α-quartz SiO2 (space group P3221), As on Si's site next to C on Si's site, charge 0, spin 1/2, about C1 symmetry, nucleus: O with 1 Si at 1.62 Å and 1 As at 1.73 Å, 1.73 Å from the atom with the most spin, the lower in isotropic coupling's size of 2 such; DFT-HSE06 (remark: this charge is never the stable one); principal ¹⁷O hyperfine value (smallest in size) -12.3 MHz; principal ¹⁷O hyperfine value (middle in size) -12.6 MHz; principal ¹⁷O hyperfine value (largest in size) -33.4 MHz; core-polarization part of the isotropic ¹⁷O hyperfine coupling 4.79 MHz
m-HfO$_{2}$, cobalt substituting for hafnium, charge 0, spin 5/2, about C1 symmetry, nucleus: O with 1 Co at 2.11 Å and 3 Hf at 2.14 to 2.26 Å, 2.11 Å from the atom with the most spin; DFT-HSE06 (remark: a lower, rearranged state exists); principal ¹⁷O hyperfine value (smallest in size) -4.93 MHz; principal ¹⁷O hyperfine value (middle in size) -5.89 MHz; principal ¹⁷O hyperfine value (largest in size) -15.2 MHz; core-polarization part of the isotropic ¹⁷O hyperfine coupling 3.00 MHz
wurtzite OZn (space group No. 186), vacancy–aluminum defect pair (V$_{Zn}$–Al$_{Zn}$), charge +1, spin 1, about Cs symmetry, nucleus: O with 4 Zn at 1.95 to 1.98 Å, 3.03 Å from the atom with the most spin, mean of 2 alike; DFT-HSE06; principal ¹⁷O hyperfine value (smallest in size) 0.90 MHz; principal ¹⁷O hyperfine value (middle in size) 0.94 MHz; principal ¹⁷O hyperfine value (largest in size) -7.26 MHz; core-polarization part of the isotropic ¹⁷O hyperfine coupling 2.25 MHz
corundum (Al$_{2}$O$_{3}$), nitrogen–nitrogen defect pair (N$_{O}$–N$_{O}$), charge +2, spin 1, about C1 symmetry, nucleus: O with 4 Al at 1.85 to 2.01 Å, 3.24 Å from the atom with the most spin; DFT-HSE06; principal ¹⁷O hyperfine value (smallest in size) -3.01 MHz; principal ¹⁷O hyperfine value (middle in size) -3.09 MHz; principal ¹⁷O hyperfine value (largest in size) -10.5 MHz; core-polarization part of the isotropic ¹⁷O hyperfine coupling 1.78 MHz
β-Ga2O3 (space group C2/m), Cu on Ga's site, charge +1, spin 3/2, on the Ga site with 6 O at a mean 2.00 Å, about Cs symmetry, nucleus: O with 2 Ga at 1.84 to 1.94 Å and 1 Cu at 1.95 Å, 1.95 Å from the atom with the most spin, mean of 2 alike; DFT-HSE06; principal ¹⁷O hyperfine value (smallest in size) -11.0 MHz; principal ¹⁷O hyperfine value (middle in size) -12.1 MHz; principal ¹⁷O hyperfine value (largest in size) -40.8 MHz; core-polarization part of the isotropic ¹⁷O hyperfine coupling 8.16 MHz
monoclinic O$_{2}$Zr (space group No. 14), iron substituting for zirconium, charge +2, spin 3, about C1 symmetry, nucleus: O with 1 Fe at 1.80 Å and 2 Zr at 2.18 to 2.21 Å, 1.8 Å from the atom with the most spin; DFT-HSE06; principal ¹⁷O hyperfine value (smallest in size) 1.72 MHz; principal ¹⁷O hyperfine value (middle in size) -4.64 MHz; principal ¹⁷O hyperfine value (largest in size) -11.7 MHz; core-polarization part of the isotropic ¹⁷O hyperfine coupling 2.99 MHz
monoclinic HfO$_{4}$Zr (space group No. 7), oxygen self-interstitial, polar orthorhombic phase, Hf and Zr in alternate (001) planes, charge -1, spin 1/2, about C1 symmetry, nucleus: O with 2 Hf at 2.02 to 2.10 Å and 1 Zr at 2.24 Å, 3.92 Å from the atom with the most spin; DFT-HSE06 (remark: this charge is never the stable one); principal ¹⁷O hyperfine value (smallest in size) 0.89 MHz; principal ¹⁷O hyperfine value (middle in size) 1.02 MHz; principal ¹⁷O hyperfine value (largest in size) -8.33 MHz; core-polarization part of the isotropic ¹⁷O hyperfine coupling 2.34 MHz
rutile TiO2 (space group P42/mnm), vacancy of O, charge 0, spin 1, about C1 symmetry, nucleus: O with 3 Ti at 1.88 to 1.98 Å, 5.8 Å from the atom with the most spin; DFT-HSE06; principal ¹⁷O hyperfine value (smallest in size) 0.13 MHz; principal ¹⁷O hyperfine value (middle in size) 4.49 MHz; principal ¹⁷O hyperfine value (largest in size) 5.59 MHz; core-polarization part of the isotropic ¹⁷O hyperfine coupling -0.64 MHz